First-principles data

crystal; symmetry; functional; highest phonon frequency ω_max [cm^-1]; average phonon frequency ⟨ω⟩ [cm^-1]; Debye temperature θD from the average phonon frequency [K]; width of the widest forbidden frequency range between phonon bands [cm^-1]; phonon zero-point energy EZP [meV atom⁻¹]; specific heat capacity at constant volume cV (T = 298 K) [J g⁻¹ K⁻¹]
La2CoHfO6; P21/c; r²SCAN+U; 692; 293; 561; 58; 54.4; 0.337
PtCrSbO6; P42nm; r²SCAN+U; 805; 420; 807; 146; 78.2; 0.340